Simulation summary

orthorhombic ScSi(001)/rhombohedral AlF₃(01-12) was studied in r2SCAN+rVV10, where its closest atomic contact across the interface equals 2.02 Å and its interface dipole barrier equals -1.02 eV.

P-3m1 PtSe2(0001) on F-43m GaN(110), fit 2 was studied in r2SCAN+rVV10, where its closest atomic contact across the interface equals 2.74 Å and its interface dipole barrier equals -0.307 eV.

the In₂AsP(110)/Sn interface was studied in r2SCAN with HSE06 band edges (remark: this method failed a lab check: a barrier's change between two contacts on one III–V crystal; this method failed a lab check: a barrier's change between two nitrides or other such compounds on Si or Ge), where its n-type barrier height equals -0.0733 eV and its p-type barrier height equals 0.824 eV.

Within r2SCAN+rVV10 with HSE06 band edges, HfS2 on ZnPS3 is found to have a band offset CBM(HfS₂) − CBM(ZnPS₃) of -1.54 eV.

Within r2SCAN+rVV10, cubic V₃Sb(110)/PbFCl-type LaSF(001) (remark: this method failed a lab check: work of separation) is found to have a work of separation per unit area of 2.12 J/m^2.

Within r2SCAN+rVV10, P41212 MgAs4(100) on Fd-3m Si(100), fit 2 is found to have a work of separation per unit area of 1.16 J/m^2, a closest atomic contact across the interface of 2.37 Å and an interface dipole barrier of -0.443 eV.

Within r2SCAN+rVV10, tetragonal CoPt(100)/half-Heusler TmNiSb(110) (remark: this method failed a lab check: work of separation) is found to have a work of separation per unit area of 3.67 J/m^2.

Within DFT-r2SCAN, Hf2Mn3Ni (R-3m) is found to have a maximum local moment m_max of 3.13 Bohr magnetons, a saturation magnetisation μ_0M_s of 0.97 T, a magnitude of the spin polarisation P at the Fermi energy of 7 % and a magnetic energy difference ΔE = E_other − E_FM (lowest-energy other order) of 14 meV per magnetic atom.

Within r2SCAN+rVV10, face-centered cubic Au(111)/trigonal BaMg₂Bi₂(0001) is found to have a closest atomic contact across the interface of 2.67 Å and an interface dipole barrier of 1.73 eV.

t-ZrO₂(101) deposited on scheelite-type CaZnF₄(112), coincidence cell 2 was studied in r2SCAN+rVV10 with HSE06 band edges, where its band offset VBM(ZrO₂) − VBM(CaZnF₄) equals 1.92 eV and its band offset CBM(ZrO₂) − CBM(CaZnF₄) equals -0.215 eV.

cubic PtSn₂(110)/monoclinic Sc₂Si₂O₇(010) was studied in r2SCAN+rVV10 (remark: this method failed a lab check: work of separation), where its work of separation per unit area equals 0.704 J/m^2.

the 1L-WS₂/Cu(111) interface was studied in r2SCAN+rVV10 with HSE06 band edges (remark: this method failed a lab check: a barrier's change between two contacts, against spectra), where its n-type barrier height equals 0.548 eV and its p-type barrier height equals 1.52 eV.